DFT results

[HSE03] La2Au (Pnma), (001) surface, 9.4 Å film: density of states N(E) averaged over approximately E_F ± 0.2 eV = 1.055 states/eV per atom
[DFT-r2SCAN] lithium tantalum bismuth oxide (Li2TaBiO6) (R3), Zr-for-Ta substitution, sublattice concentration 1/7: net spin magnetic moment per cell = 1 Bohr magnetons, maximum local spin moment = 0.059 Bohr magnetons
[r2SCAN+rVV10] MnGa2S2Se2 (P1), neutral Se-on-S antisite (site 1 of 2), 35-atom cell, from the pure elements (remark: doubtful: it includes the strain energy of another functional's geometry): formation energy = 0.3 eV
[TM] Cs2HfF4Cl2 (C2/m), neutral Cl-site vacancy, cell size N_atoms = 36: net spin magnetic moment per cell = 1 Bohr magnetons
[vdW-DF2] CdI2, Ag substituting for Cd in a sheet, 1 in 12: net spin magnetic moment per cell = 1 Bohr magnetons, maximum local spin moment = 0.161 Bohr magnetons
[DFT-PBEsol] intermetallic VIrCoGa (F-43m), neutral vanadium-site vacancy, cell size N_atoms = 32: density of states N(E) averaged over approximately E_F ± 0.4 eV = 0.718 states/eV per atom, spin polarization near E_F = 51.91 %, net spin magnetic moment per cell = 10.97 Bohr magnetons, maximum local spin moment = 1.216 Bohr magnetons
[HLE17] SnGe3Si2N8 (R-3m), neutral Sn-site vacancy, cell size N_atoms = 56: net spin magnetic moment per cell = 4.012 Bohr magnetons, maximum local spin moment = 0.460 Bohr magnetons
[r2SCAN+D3(BJ)] lanthanum molybdenum oxide (La6MoO12) (R-3), S-for-O substitution (next to 1 Mo), 2.78% S-doped: theoretical largest gap near E_F = 2.392 eV, theoretical energy of the lowest unoccupied state relative to the highest occupied state = 2.392 eV